First-principles data

SiH₃N(CH₃)₂* dissociation into SiH₂N(CH₃)₂* and H* on Si-terminated CoSi₂(111) with 9.0 preadsorbed Cl atoms per nm², surface cell area 1.12 nm²
functional: r2SCAN+rVV10//rev-vdW-DF2
remark: the same calculation in rev-vdW-DF2 missed its lab check on clean surfaces' barriers; the surface itself rearranges; the layer rearranges into a higher form than its reference, and a lower one may exist; may include a further rebuilding of the surface; the clean surface was searched harder than the layer; it binds differently on the clean surface; the clean surface's value is doubtful
transition-state destabilisation relative to the clean surface, both energies referenced to the gas (positive = less stable): 1.96 eV

reaction Sc(acac)3* → Sc(CH3C(O)CHC(CH2)O)(acac)2* + H* on Al/Sc-terminated Al3Sc(111) precovered with 1.5 acac per nm², 2.03 nm² cell, acac: acetylacetonate
functional: harmonic transition-state theory on RPBE//rev-vdW-DF2
remark: the barrier may be too high, as the path starts above the reactants' lowest state; the layer rearranges into a higher form than its reference, and a lower one may exist; may be too fast, as any rise to the separated fragments isn't counted
log₁₀ of the reaction probability per gas-surface collision at 300 °C, without blocking by the layer: -33.9

gas-phase addition Mo((CH3)3CN)2Cl2 + SiH4 → Mo((CH3)3CNH)((CH3)3CN)(SiH3)Cl2
functional: ωB97M-V//ωB97X-D3(BJ)
Eckart-barrier tunneling enhancement factor at the highest saddle point at 100 °C: 3.1
Eckart-barrier tunneling enhancement factor at the highest saddle point at 200 °C: 1.9
Eckart-barrier tunneling enhancement factor at the highest saddle point at 300 °C: 1.5
Eckart-barrier tunneling enhancement factor at the highest saddle point at 400 °C: 1.4

a-In-Ga-O (cation ratio In:Ga = 1:2), Ga atom (bonded to 4 O; 2.62 Å from the defect) at an O vacancy holding two H (charge 0; as two H on metals; the missing O was bonded to 3 Ga; nearest metals Ga at 1.9 Å, Ga at 2.3 Å, Ga at 2.7 Å, Ga at 3.0 Å and Ga at 3.3 Å)
functional: r2SCAN
remark: such values missed their lab check; a learned potential made the glass; includes a lasting rearrangement of the glass; the sign means little, as η is near 1
nuclear quadrupole coupling constant C_Q of ⁷¹Ga: -18.8 MHz
EFG asymmetry parameter η: 0.94

orthorhombic Hf₀.₅Zr₀.₅O₂(100) film on an amorphous SiO₂ substrate, Zr atom (bonded to 6 O at 1.98 to 2.25 Å; 2.5 Å from the defect's centre; 6.5 Å into the orthorhombic Hf0.5Zr0.5O2 from the other interface) at an O vacancy (charge +2; 4.5 Å into the orthorhombic Hf0.5Zr0.5O2 from the interface) in a stack
functional: PBEsol ΔSCF on HSE06 geometries
remark: atoms' shifts narrowly missed their lab check; one small model of the interface; the alloy is an ordered stand-in; includes a wider rearrangement of the stack
zirconium 3d binding-energy shift relative to the mean line inside defect-free orthorhombic Hf₀.₅Zr₀.₅O₂: 0.20 eV
initial-state effect on the Zr 3d core-level shift relative to the mean Zr 3d line of defect-free orthorhombic Hf₀.₅Zr₀.₅O₂: 0.18 eV
Zr 3d final-state shift relative to the mean line of the defect-free orthorhombic Hf₀.₅Zr₀.₅O₂ interior: 0.02 eV

wurtzite ZnO (P63mc), Mo on Zn's site, charge +3, 1 unpaired electron
functional: r2SCAN + T-matrix
remark: not checked against measurements; the defect's scattering is probably a little low; a charged defect's resonance can depend on the cell's size; leaves out scattering by the defect's spin or reorientation
lowest resonant phonon-scattering frequency, sharp or broad, from the scattering phase shifts: 1.8 THz

V_O–F complex near the a-HfO₂/a-Al₂O₃ interface, in the amorphous HfO₂, 5.5 Å away from interface 1
functional: HSE06
remark: one site in one model; a lower structure may be missing; includes a wider rearrangement of the stack; not checked against measurements
energy required to remove the F atom to a free atom, with the Fermi level at the VBM of amorphous HfO₂: 2.39 eV
detachment energy of fluorine as a free atom when the Fermi level lies at midgap of amorphous HfO₂: 5.17 eV

C (carbon) (Fd3̄m), Be_{C}–Ge_{C} complex, charge 0, atom: C with 3 C at 1.51 to 1.53 Å and 1 Ge at 1.84 Å, 1.8 Å from the defect
functional: PBEsol ΔSCF on r2SCAN geometries
remark: such values missed their lab check; one k-point can split like atoms by about 0.3 eV
C 1s core-electron binding energy shift (ΔCEBE) relative to the pristine lattice: -1.19 eV